matlockite-type BaIF (P4/nmm) was studied in HSE06 hybrid DFT, where its calculated energy band gap equals 5.0 eV.
CsAtCl6 (R-3m) was studied in r2SCAN+rVV10, where its calculated energy band gap equals 2.9 eV.
ScCoTlCl6 (C2) was studied in r2SCAN+U+rVV10, where its calculated energy band gap equals 3.0 eV.
Au3Ag3Mg10 (P-62m) was studied in r2SCAN meta-GGA, where its calculated energy band gap equals 0.0 eV.
Within HSE06 hybrid DFT, Sc(NO3)2(OH)·3H2O (P-1) is found to have a calculated energy band gap of 5.6 eV.
BeFeSi (Fdd2) was studied in HSE06 hybrid DFT, where its calculated energy band gap equals 1.5 eV.
Ti19O30 (P1) was studied in HSE06 hybrid DFT, where its calculated energy band gap equals 1.4 eV.
Within HSE06 hybrid DFT, TmTl3Se3 (P21/m) (remark: 4f levels left out) is found to have a calculated energy band gap of 1.2 eV.
K2LaHoS4 (P2/m) was studied in HSE06 hybrid DFT (remark: 4f levels left out), where its calculated energy band gap equals 3.3 eV.
Within r2SCAN meta-GGA, Pt2PdLa (R-3m) is found to have a calculated energy band gap of 0.0 eV.
Within HSE06 hybrid DFT, PbLi2GeS4 (I-42m) is found to have a calculated energy band gap of 3.0 eV. In the lab, it shows a band gap of 2.41 eV (tetragonal).
Within HSE06 hybrid DFT, LiMnO(PO4) (P-1) is found to have a calculated energy band gap of 2.8 eV.
K2B12F12 (C2/c) was studied in HSE06 hybrid DFT, where its calculated energy band gap equals 4.0 eV.
NpLi2NaBr8 (P-1) was studied in HSE06 hybrid DFT, where its calculated energy band gap equals 1.2 eV.
ordered CdGe0.5Si0.5P2 (I-4) was studied in HSE06 hybrid DFT, where its calculated energy band gap equals 2.1 eV.
Within r2SCAN meta-GGA, ordered Mg0.5Zn0.5Au (Fm-3m) is found to have a calculated energy band gap of 0.0 eV.
Within HSE06 hybrid DFT, TaOF3 (P42/mnm) is found to have a calculated energy band gap of 5.7 eV.
Within HSE06 hybrid DFT, Cs3Mo6O38P10 (P-1) is found to have a calculated energy band gap of 0.0 eV.
Within HSE06 hybrid DFT, Al5AuS8 (F-43m) is found to have a calculated energy band gap of 2.1 eV.
Within HSE06 hybrid DFT, YOsRhSi2 (I-4m2) is found to have a calculated energy band gap of 0.0 eV.
MoKCs2Cl6 (Fm-3m) was studied in HSE06 hybrid DFT, where its calculated energy band gap equals 3.6 eV.
Within r2SCAN+rVV10, AgLa2GeSe5 (Cmc21) is found to have a calculated energy band gap of 0.0 eV.
C2H2N4O12 (P21/c) was studied in HSE06 hybrid DFT, where its calculated energy band gap equals 5.9 eV.
BiCaSr2N (P4/mmm) was studied in GW (G0W0 from r2SCAN), where its calculated energy band gap equals 0.9 eV.
Within HSE06 hybrid DFT, ScLa2Na3Se6 (C2/m) is found to have a calculated energy band gap of 2.7 eV.
Sn4InCu3La2 (P-4m2) was studied in r2SCAN meta-GGA, where its calculated energy band gap equals 0.0 eV.
Within HSE06 hybrid DFT, Ca2Ge7O16 (P-4b2) is found to have a calculated energy band gap of 5.1 eV. When Ca2Ge7O16 (P-4b2) is measured, the optical gap is 5.5 eV (powder, diffuse reflectance).
Within HSE06 hybrid DFT, PdBa2PH (P21/m) is found to have a calculated energy band gap of 0.7 eV.
Within HSE06 hybrid DFT, SbBO4 (I41/amd) is found to have a calculated energy band gap of 3.5 eV.
Within HSE06 hybrid DFT, SiS2 (I212121) is found to have a calculated energy band gap of 3.5 eV.
Within HSE06 hybrid DFT, PdAsS (Pca21) is found to have a calculated energy band gap of 0.0 eV.
Within HSE06 hybrid DFT, RbTl2PaSe4 (P2/m) is found to have a calculated energy band gap of 1.3 eV.